formula  space group  method  electronic density of states near the Fermi level (within about 0.2 eV) [states/eV per atom]
Y3SbSe2  Immm  BEEF-vdW  0.456